Crystal  Symmetry  System  Theory  Remark  VBM depth below vacuum [eV]
MgCdZnS₃  Imm2, orthorhombic  (100) facet, slab thickness = 7.9 Å  LDA+U  -  6.32
HfSnO₄  -  (001) thin film, thickness t ≈ 10 Å (ordered-cell indices), Se substitution at the outermost O sites  GAM  -  6.21
Rb₂TiCl₄Br₂  I4/mmm, tetragonal  (100) facet, slab thickness = 10.7 Å  HISS  -  8.03
SnAu₂F₈  -  2D sheet  PBEsol  -  8.78
BeZn₂S₃  Imm2, orthorhombic  (010) facet, slab thickness = 11.0 Å  MGGAC  -  6.56
YInV2O8  I-4m2  (100) surface, 10.5 Å film  PBEsol  -  7.37
Rb₂AuCuTe₂  -  (100) thin film, thickness ≈ 8 Å, indices referred to the ordered cell  PBEsol+SOC  -  3.39
LaCrSe₃  Pnma, orthorhombic  (010) facet, slab thickness = 7.9 Å  r2SCAN  -  4.79
BaAg₂HfSe₄  I222, orthorhombic  (001) facet, slab thickness = 8.5 Å  optB88-vdW  -  5.63
Fe₂P₂O₇  -  (010) thin film, approx. thickness 12 Å, Sn instead of the outermost Fe  PBEsol  -  3.93
SnPo  F-43m, cubic  (110) facet, slab thickness = 12.7 Å  LDA  -  4.75
CoC₄N₂H₄Cl₂  -  neutral antisite N on the C sublattice (N_C) in a sheet, 26-atom host supercell  HSEsol  doubtful  5.52
AgAuCl₄  -  neutral antisite Cl on the Au sublattice (Cl_Au) in a sheet, 36-atom host supercell  r2SCAN  -  7.02
LiBiF₄  I4₁/a, tetragonal  (001) facet, slab thickness = 8.4 Å  PBEsol  -  7.81
NaMg₂AlSe₄  I-42m, tetragonal  (100) facet, slab thickness = 9.4 Å  HSE06  -  6.20
RbK₂I₃  P-3m1, trigonal  (10-10) facet, slab thickness = 13.1 Å  PBEsol  -  4.70